According to RPBE + a wind-force scattering model, the exchange of a host Al atom with a neighboring Al vacancy in Al₄Ca (I4/mmm, tetragonal) (Al(4d) → Al(4e) jump of 2.65 Å, vector (0, 0.5, 0.14) in fractional coordinates) (remark: the same calculation in r2SCAN missed its lab check; the scattering model may not suit this case) has an electron-wind coefficient K, the wind's effective charge times the resistivity (negative if pushed along the electron flow) (current along the jump) of -92 μΩ cm.
At the r²SCAN level, a Zn atom (bonded to 5 O at 1.90 to 2.19 Å) in a-InGaZnO (In:Ga:Zn = 1:1:2) (defect-free, melt-quenched sample 4) (remark: such values missed their lab check; a learned potential made the glass) shows a quadrupole coupling C_Q of ⁶⁷Zn of -23.6 MHz and a field-gradient asymmetry η of 0.37.
According to harmonic transition-state theory on optB88-vdW//rev-vdW-DF2, the bond-breaking step MoOI₃* → MoOI₂* + I* on oxygen-precovered molybdenum (110), 8.0 O nm⁻² (lateral cell area: 1.12 nm²) (remark: the same calculation in rev-vdW-DF2 missed its lab check on clean surfaces' barriers; the layer rearranges into a higher form than its reference, and a lower one may exist; the barrier may be too high, as the path starts above the reactants' lowest state; the saddle has no imaginary mode on a rigid slab) has a log10 of the forward rate constant in s⁻¹ (200 °C) of 6.0, a log10 of the forward rate constant in s⁻¹ (300 °C) of 7.2, a log10 of the forward rate constant in s⁻¹ (400 °C) of 8.0 and a log10 of the backward rate constant in s⁻¹ (300 °C, per site at unit coverages) of 5.7.
At the RPBE//r2SCAN+rVV10 level, the reaction OH* + MeSO3H → O3SMe* + H2O (surface group's replacement) on amorphous SiO₂ surface with an OH density of 4.1 nm⁻² (lateral cell area of 1.45 nm²) (remark: not checked against measurements; one patch of a glass that a learned potential made) shows an activation barrier (from the adsorbed state) of 1.23 eV, a transition-state energy (relative to the separated reactants) of 0.97 eV and a reverse barrier (from the adsorbed products) of 1.18 eV.
According to r2SCAN+rVV10, polar orthorhombic (Pca21) ZrO₂ with Ba on 3.12% of the cation sites and compensating vacancies on 1.56% of the O sites (Zr₃₁BaO₆₃ SQS supercell, one configuration, matched to the polar phase's (001) plane at 0% biaxial strain, own lowest-energy orientation) has an effective coordination number of Ba of 7.0, a mean bond length of Ba of 2.600 Å, an effective coordination number of Zr of 6.6, a mean bond length of Zr of 2.144 Å, an effective coordination number of O of 3.3 and a mean bond length of O of 2.143 Å.
At the HSE06 on r2SCAN geometries level, an O atom (bonded to 3 In and 1 Zn; 2.70 Å from the defect) at interstitial H (charge -1; as a hydroxyl; nearest metals In at 2.5 Å, In at 2.7 Å, Ga at 2.8 Å, In at 2.8 Å and In at 2.9 Å) in a-InGaZnO (In:Ga:Zn = 2:2:1) (remark: such values missed their lab check; a learned potential made the glass; metals trap two of the electrons, and in HSE06 such forms are almost never as stable as charge +1) shows a quadrupole coupling C_Q of ¹⁷O of 2.06 MHz.
At the r2SCAN+rVV10//rev-vdW-DF2 level, CO(ads) on O-precovered Rh(211) with an O areal density of 15.0 × 10^14 cm⁻² (lateral cell area: 1.07 nm²) (remark: the same calculation in rev-vdW-DF2 missed its lab check on clean surfaces; an adsorbed state may be short-lived; the search may have missed a lower arrangement of the layer; the slab's lower magnetic state isn't used) shows an adsorption energy (negative if bound) of -1.28 eV and a change in adsorption energy from the clean surface (positive if weaker) of 1.09 eV.
At the HSE06 ΔSCF on r2SCAN+rVV10 geometries level, a C atom (bonded to 3 H and C; C-C 1.48 Å) of intact adsorbed acetone on OH-terminated amorphous Al₂O₃ (7.2 OH nm⁻²) (surface concentration Γ = 0.90 nm⁻²) (remark: one small patch, and a learned potential made the glass; the surface is metastable, as it has a lower form) shows a core-level C 1s binding energy (from the vacuum level of the adsorbate-free surface, calibrated to one measured line) of 290.80 eV.